Calculated properties

Q: What does PBEsol give for a N dopant on an O site (NO) (next to 2 Ti) in Ba3HfTi2O9 (space group #38) (N doping level: 11.1%)?
A: The calculated gap between filled and empty levels is 0.000 eV.

Task: estimate the HISS result for a (1 1 0)-oriented Zr4FeGa surface (space group #124) (thickness t = 9.1 Å).
Answer: work function 3.08 eV

Task: estimate the PET-OMat-S (machine-learned potential) result for HfMo2N3 (space group #182).
Answer: elastic constant C44 213.5 GPa, Poisson's ratio (Hill average) 0.268, longitudinal speed of sound in a polycrystal 6.927 km/s, transverse speed of sound in a polycrystal 3.900 km/s and elastic Debye temperature 586.4 K

Task: estimate the WC result for Ir4Cu (space group #87).
Answer: density of states within about 0.4 eV of the Fermi level 0.931 states/eV per atom